Computed values

PET-OMAD-S (machine-learned potential) predicts that half-Heusler PtTiGe has a bulk modulus of 155 GPa.